Simulation summary

## CoCaO2 (space group P4/mmm), -1.6% uniaxial strain parallel to [100]
rigid-ion Morse (force field) results
volume: 12 Å³/atom